Simulation summary

## low-density amorphous InGaZnO4 (4.75 g/cm³) containing one interstitial H2 molecule
DD-PBE0 results
remark: a learned potential made the glass; not checked against measurements
SD of min. single-hop barrier over void-adjacent sites (H2 → metal-bound H + OH, charge 0): 0.07 eV